DFT results

| Formula | Space group | System | Functional | Result |
|---|---|---|---|---|
| In4S4TeSe | Imm2, orthorhombic | +1.5% shear strain between [010] and [001] | CHGNet 0.3.0 (machine-learned potential) | energy difference ΔE with respect to the unstrained lattice 0.059 meV per atom; shear stress σs 0.047 GPa |
| Cu2ZnHfS4 | I-42m, tetragonal | +0.8% biaxial strain in the (001) plane | PBEsol | energy difference ΔE with respect to the unstrained lattice 0.629 meV per atom; mean biaxial stress (tension positive) 0.656 GPa |